Computed values

InGa₃Sb₃As [Pm, No. 6] by SG4 => ω_max(Γ) of the simulation cell 246.8 cm-1, mixing enthalpy with respect to Pm InGa₃Sb₄ and Pm InGa₃As₄ -3.251 meV atom⁻¹
Ba₂LaNbO₆ [C2/m, No. 12] by AM05 => formation energy -3.20 eV per atom
Mn₃Pb [Cmcm, No. 63] by DFT (PBEsol) (remark: without LO-TO splitting) => highest phonon wavenumber at q = 0 (without LO–TO splitting) 255 cm-1
MgBeSi₂As₄ [I-4, No. 82] by DFT (PBEsol) => elastic stiffness constant C13 54.37 GPa, elastic stiffness constant C33 107.4 GPa, elastic stiffness constant C44 49.79 GPa, Hill-averaged Poisson ratio 0.271, longitudinal sound speed in the polycrystalline material 5.640 km/s, polycrystalline transverse sound velocity 3.159 km/s
W₂CSe₂ [R-3m, No. 166] by HSE06+D3(BJ) => atomic volume 15.8 Å³ per atom
Mo₂Ni [I4/mcm, No. 140] by r2SCAN meta-GGA => DOS within ~0.2 eV of EF 0.975 states/eV per atom
Ca₂AuMg [P4/mmm, No. 123] by DFT (PBEsol) => orientation-averaged ρλ product 11.12 10⁻¹⁶ Ω m², ab-plane ρ × λ 11.23 10⁻¹⁶ Ω m², out-of-plane (c-axis) ρλ product 10.93 10⁻¹⁶ Ω m², Hill-averaged Poisson ratio 0.296, longitudinal sound speed in the polycrystalline material 3.568 km/s, polycrystalline transverse sound velocity 1.919 km/s
TaVIr₆Al₄ [I4/mmm, No. 139] by r2SCAN+D3(BJ)-ATM => formation energy -0.92 eV per atom